Computed values

Crystal; Space group; System; Functional; Remark; Effective mass of electrons [m_0]
ScZnAlO4; R3m; -; LDA; doubtful; 0.72
Cu₂GaAlO₄; C2/m; -; GGA-PBE; -; 0.53
GaAl2BN4; P3m1; -; revTPSS; -; 0.29
ordered Cd₀.₈Hg₀.₂S; P6₃mc; -; GGA-PBEsol; -; 0.08
Al₃PAs₂; P3m1; -; r²SCAN; -; 0.33
SrPbTi₂O₆; P4/mmm; (001) biaxial strain, ε_∥ = -3%, ε_⊥ = 0; LDA; doubtful; 0.57
pyrochlore Pb₂Nb₂O₇; -; -0.8% (001) biaxial strain; GGA-PBE; -; 0.91
ZnSiO₃ (zinc metasilicate); Ibam; -; GGA-PBEsol; -; 0.46
W₂MoS₅Se; Cm; -; GFN1-xTB (tight binding); -; 0.97
GeSi₂O₆; C2; uniaxial strain ∥ [001]: -1.5%; GGA-PBEsol; -; 0.53
PbTeO₃ (lead tellurite); P2₁/m; uniaxial strain ∥ [010]: -1%; r2SCAN+rVV10; -; 1.72
GeSi₂N₄; Cc; uniaxial strain ∥ [001]: -2%; GFN1-xTB (tight binding); -; 0.71
ordered In₀.₅Al₁.₅O₃; Cm; -1% (001) biaxial strain; PW91; -; 0.35
KH₃F₄; R3̄c; [11̄00] axis strained by +4.5%, remaining dimensions unchanged; GGA-PBE; -; 0.62
ScTlMo₂O₈; P3̄m1; uniaxial strain ∥ [0001]: -2.4%; GGA-PBEsol; doubtful; 1.30
Ba2BiTaO6; R-3; -; GGA-PBE; -; 0.50